First-principles data

We ran HSE on a near-interface O vacancy in the nitrided SiO2/4H-SiC system on the polar (0001) and (000-1) faces (C-face 4H-SiC(000-1) with nitrided SiO2, site bonded to 2 Si in the amorphous SiO2, 5.4 Å from interface 2) (remark: one site in one model; a metastable level; a lower state of another sort isn't counted; this method missed its lab check; includes rebonding) and found that its vertical transition level for charge +1 to 0 above the VBM of 4H-SiC is 3.64 eV, its structural relaxation energy after vertical charging, q = +1 to q = 0 is 3.18 eV and its mass-weighted distortion ΔQ (+1/0) is 7.9 amu^½ Å.